Computed values

According to HSE06, Zr substituting for Sc in ScNi4As2 (space group P42/mnm) (1 in 4) has a density of states within about 0.4 eV of the Fermi energy of 0.493 states/eV per atom.

According to PBEsol, Zr₃Al₂ (space group P4₂/mnm) has a density of states within about 0.4 eV of the Fermi energy of 1.044 states/eV per atom.